First-principles data

Task: estimate the r2SCAN result for a Ge substitutional on As (site 3 of 6) in ordered In$_{0.5}$Ga$_{1.5}$BAs$_3$ (Pm, No. 6) (sublattice concentration 1/12).
Answer: near-Fermi-level density of states (DOS, window half-width ≈ 0.4 eV) 0.142 states/eV per atom

Task: estimate the HISS result for Sn substituting for Ga (next to 8 Ga, 2 Mg and 2 Zn) in MgZnGa6 (P4/mmm) (1 in 24).
Answer: near-Fermi-level density of states (DOS, window half-width ≈ 0.4 eV) 0.300 states/eV per atom